Ta₂Co₃NiSi₄ (P4̄m2, tetragonal) by PET-OMat-S (machine-learned potential) (remark: without LO-TO splitting) → highest zone-center phonon frequency 539 cm-1
C₂H₆Cl₅TaS (Cmc2₁, orthorhombic) by DFT-LDA → hole mass (harmonic mean over directions) 6.825 m_e
C₄H₂₁NO₆ (P2₁/m, monoclinic) by optB88-vdW → mean electron effective mass 0.88 m_e
FeAuSb₄ (P2/m, monoclinic) by DFT (PBEsol) → lattice constant a 5.341 Å, lattice constant b 3.876 Å, lattice constant c 6.502 Å, density 9.128 g/cm³, mean distance to the nearest neighbour 2.523 Å, β of the conventional cell 90.08 °